DFT results

AuCu4Mg3Zn [Fmm2] by HSE06 -> formation enthalpy -0.1 eV/atom